Simulation summary

Q: What does PBEsol on r2SCAN+rVV10 geometries give for an orthorhombic (Pca2_1) Hf0.5Zr0.5O2(001) ferroelectric capacitor with Mo(110) electrodes at zero bias (8 cation planes thick, ordered alloy, bcc Mo strained to fit the film, abrupt single-domain model, polarization counted from cubic fluorite, polarized from bottom to top, with one O vacancy in the outermost layer at the top interface, one per 79 Å², neutral cell) (remark: not checked against measurements)?
A: The uncorrected E_form per vacancy with μ set by O2 at 0 K is 4.02 eV.